Q: What does r2SCAN give for cubic Ba6ThO8 [Fm-3m, #225]?
A: The E_form is -3.02 eV atom⁻¹.

Q: What does r2SCAN give for tetragonal Zr2PdPt3Si4 [P-4m2, #115]?
A: The single-crystal elastic constant C11 is 232 GPa, the single-crystal elastic constant C12 is 147 GPa, the single-crystal elastic constant C13 is 179 GPa, the single-crystal elastic constant C33 is 244 GPa, the single-crystal elastic constant C44 is 43.3 GPa and the single-crystal elastic constant C66 is 50.3 GPa.